Calculated properties

Task: estimate the rev-vdW-DF2//r2SCAN+rVV10 result for the etch step (*Si)2(*SiCl)Si• + Cl2(g) → (*Si)2(*SiCl)SiCl + Cl(g) (the dangling bond taking Cl from Cl2) on (2×1)-reconstructed Si(100) surface with each dimer atom capped by a single Cl (1.18 nm² cell) (remark: r2SCAN+rVV10 missed its lab check on barriers; a higher saddle may lie on the way; a state is metallic, and so sensitive to the k-mesh; semilocal DFT tends to lower or remove radicals' barriers; the by-product is still bonded).
Answer: activation energy of the reverse reaction starting from the adsorbed products 2.50 eV and overall reaction barrier, taken as the greatest climb from any state to a later one on the energy profile including desorption 1.38 eV

Task: estimate the HSE06-D3(BJ)//r2SCAN+rVV10 with a CCSD(T) cluster correction result for the reaction O-H* + BCl3 + MeNH2 → O-BCl2* + MeNH2·HCl (first ligand exchange) on low-cristobalite SiO2(101) carrying 4.9 single (Q³) SiOH groups per 100 Å² (1.63 nm² cell) (remark: r2SCAN+rVV10 missed its lab check on barriers; a barrierless path may exist; a higher saddle may lie on the way; the saddle covers only a later part of the step; the saddle covers only part of the step).
Answer: reverse barrier height measured from the adsorbed product state 0.14 eV